Simulation summary

HSE06 predicts that CaSiZn (P6$_{3}$/mmc, no. 194) (structure optimized with r2SCAN) (remark: its Fermi surface is small, so slight doping could change this greatly) has an average Fermi velocity of 4.13 ×10⁵ m/s.
r2SCAN+SOC predicts that B$_{2}$CoMo$_{2}$ (Immm, no. 71) (r2SCAN-relaxed structure, a < b < c) has an average Fermi velocity of 3.78 ×10⁵ m/s.
LAK gives BaSnZn (P6$_{3}$/mmc, no. 194) (structure optimized with r2SCAN) an average Fermi velocity of 4.84 ×10⁵ m/s.
r2SCAN+SOC predicts that Ni3Ti-type HfPd$_{3}$ (structure optimized with r2SCAN) has an average Fermi velocity of 6.17 ×10⁵ m/s.
HSE06 predicts that NbIr3 (Pm-3m) (r2SCAN structure) has an average Fermi velocity of 9.11 ×10⁵ m/s.
r²SCAN gives MnP-type iridium monosilicide (Pnma, no. 62) (structure optimized with r2SCAN, axes chosen so that c > a > b) (remark: the lattice has imaginary phonons at 295 K in one or more functionals) an average Fermi velocity of 5.06 ×10⁵ m/s.
LAK predicts that Ta2OsB2 (P4/mnc) (r2SCAN structure) has an average Fermi velocity of 3.91 ×10⁵ m/s.
PBEsol gives Sb$_{3}$SiZr$_{5}$ (P6$_{3}$/mcm, no. 193) (structure optimized with r2SCAN) an average Fermi velocity of 3.59 ×10⁵ m/s.
LAK predicts that LiSn (P2/m, no. 10) (structure optimized with r2SCAN, axes chosen so that c > a > b) has an average Fermi velocity of 12.1 ×10⁵ m/s.
HSE06 predicts that GeLaPt (I4$_{1}$md, no. 109) (structure optimized with r2SCAN) has an average Fermi velocity of 5.14 ×10⁵ m/s.
r2SCAN+SOC predicts that C$_{4}$RuSc$_{3}$ (C2/m, no. 12) (r²SCAN geometry, b < c < a setting) has an average Fermi velocity of 4.15 ×10⁵ m/s.
HSE06 predicts that NaSb$_{3}$Zn$_{4}$ (P6$_{3}$/mmc, no. 194) (structure optimized with r2SCAN) (remark: its Fermi surface is small, so slight doping could change this greatly; it has a gap, or nearly one, in some functional, so may be no metal) has an average Fermi velocity of 4.63 ×10⁵ m/s.
LAK gives B$_{2}$Ir$_{5}$Mg$_{2}$Ti (P4/mbm, no. 127) (structure optimized with r2SCAN) an average Fermi velocity of 6.32 ×10⁵ m/s.
PBEsol predicts that lanthanum hexaboride (Pm$\bar{3}$m, no. 221) (structure optimized with r2SCAN) has an average Fermi velocity of 9.78 ×10⁵ m/s.
LAK gives L12 Ag$_{3}$Mg (Pm$\bar{3}$m, no. 221) (structure optimized with r2SCAN) an average Fermi velocity of 14.2 ×10⁵ m/s.
HSE06 predicts that Lu2Ni3Si5 (Ibam) (r2SCAN structure, axes c < a < b) has an average Fermi velocity of 6.68 ×10⁵ m/s.
PBEsol predicts that Ta2Se3 (P21/m) (r2SCAN structure, axes b < a < c) has an average Fermi velocity of 3.06 ×10⁵ m/s.
PBEsol gives Ni$_{2}$P$_{2}$Sr (I4/mmm, no. 139) (structure optimized with r2SCAN) an average Fermi velocity of 5.12 ×10⁵ m/s.
PBEsol gives C15 CaPt2 (Fd-3m) (r2SCAN structure) an average Fermi velocity of 5.05 ×10⁵ m/s.
LAK predicts that rhodium ditelluride (Pa$\bar{3}$, no. 205) (structure optimized with r2SCAN) has an average Fermi velocity of 4.93 ×10⁵ m/s.
LAK predicts that HfRuSi (Ima2, no. 46) (r²SCAN meta-GGA geometry, axes labelled b, a, c from longest to shortest) has an average Fermi velocity of 3.87 ×10⁵ m/s.
r2SCAN+SOC predicts that AsPb$_{2}$Pd$_{3}$ (Cmc2$_{1}$, no. 36) (crystal structure from r²SCAN, lattice constants ordered c < b < a) has an average Fermi velocity of 5.68 ×10⁵ m/s.
HSE06 gives Hf2InC MAX phase (P63/mmc) (r2SCAN structure) an average Fermi velocity of 8.35 ×10⁵ m/s.
HSE06 gives Al$_{3}$CZr$_{5}$ (P6$_{3}$/mcm, no. 193) (structure optimized with r2SCAN) an average Fermi velocity of 4.58 ×10⁵ m/s.